1. KAl2SbO6 in C2/m: r2SCAN+rVV10 D$_{calc}$ 4.05 g/cm^3, decomposition energy (negative if stable) 27 meV atom⁻¹, cohesive energy 5.41 eV/atom
2. lithium iron aluminum hydride LiFeAlH$_{6}$ in R3: DFT (r2SCAN) D$_{calc}$ 2.32 g/cm^3, decomposition energy (negative if stable) -48 meV atom⁻¹, cohesive energy 2.89 eV/atom
3. CuAu$_{2}$GeP$_{2}$ in P$\bar{1}$: r2SCAN+rVV10 D$_{calc}$ 9.16 g/cm^3, decomposition energy (negative if stable) 45 meV atom⁻¹, cohesive energy 3.91 eV/atom, electronic density of states at the Fermi level N(E$_{F}$) 0.21 per eV per atom
4. lithium nickel ruthenium oxide Li$_{3}$Ni$_{2}$RuO$_{6}$ in C2: r2SCAN+U D$_{calc}$ 5.22 g/cm^3, decomposition energy (negative if stable) 6 meV atom⁻¹
5. copper oxide Cu$_{4}$O in C2/m: DFT (r2SCAN) D$_{calc}$ 7.29 g/cm^3, decomposition energy (negative if stable) 41 meV atom⁻¹, cohesive energy 3.95 eV/atom, electronic density of states at the Fermi level N(E$_{F}$) 0.14 per eV per atom
6. barium yttrium tin selenide BaY$_{2}$SnSe$_{6}$ in P$\bar{6}$2m: DFT (r2SCAN) D$_{calc}$ 4.51 g/cm^3, decomposition energy (negative if stable) 233 meV atom⁻¹, cohesive energy 4.39 eV/atom
7. LiNbO3-type magnesium metasilicate: DFT (r2SCAN) D$_{calc}$ 3.99 g/cm^3, cohesive energy 5.83 eV/atom [expt.: MgSiO3 (enstatite, Pbca): density = 3190 kg/m³]
8. gadolinium lutetium oxide Gd$_{3}$Lu$_{5}$O$_{12}$ in R$\bar{3}$: DFT (r2SCAN) D$_{calc}$ 8.77 g/cm^3, cohesive energy 7.19 eV/atom
9. Sr$_{9}$La$_{6}$Al$_{6}$Re$_{4}$O$_{35}$ in Immm: DFT (r2SCAN) D$_{calc}$ 6.81 g/cm^3, decomposition energy (negative if stable) 38 meV atom⁻¹, cohesive energy 6.26 eV/atom
10. LaY4BiO10 in P-1, no spin: r2SCAN+rVV10 D$_{calc}$ 6.18 g/cm^3, cohesive energy 6.55 eV/atom
11. IrSb$_{3}$O$_{6}$ in C2/c, ISPIN = 1: r2SCAN+rVV10 D$_{calc}$ 8.56 g/cm^3, cohesive energy 4.50 eV/atom, electronic density of states at the Fermi level N(E$_{F}$) 0.179 per eV per atom
12. SbBSeS$_{3}$ in P$\bar{1}$: r2SCAN+rVV10 D$_{calc}$ 3.50 g/cm^3, decomposition energy (negative if stable) 42 meV atom⁻¹, cohesive energy 3.82 eV/atom